Computed values

Within DFT-HSE06, copper substituting for zinc complexed with a vacancy on the oxygen sublattice (CuZn–VO) in zinc oxide (charge 0, spin 1/2, about Cs symmetry, nucleus: Zn with 4 O at 1.96 to 2.00 Å, 3.22 Å from the atom with the most spin, mean of 2 alike) (remark: this charge is never the stable one; the isotropic part lacks core polarization) is found to have an isotropic hyperfine coupling constant of ⁶⁷Zn of -1.63 MHz and an axial hyperfine parameter b(⁶⁷Zn) (where A∥ = a + 2b) of -0.25 MHz.

Within r²SCAN on HSE06 geometries, nitrogen substituting for oxygen complexed with tungsten substituting for indium (NO–WIn) in IGZO (#10) (Ga and Zn ordered in rows, charge +1, spin 1/2, on the In site with 6 O at a mean 2.19 Å and the O site with 1 Ga and 3 In at a mean 2.15 Å, about Cs symmetry, nucleus: Zn with 4 O at 1.96 to 2.02 Å, 3.64 Å from the atom with the most spin, mean of 2 alike) (remark: sensitive to the k-mesh; the isotropic part lacks core polarization) is found to have an isotropic hyperfine coupling constant of ⁶⁷Zn of 3.50 MHz and an axial hyperfine parameter b(⁶⁷Zn) (where A∥ = a + 2b) of 0.27 MHz.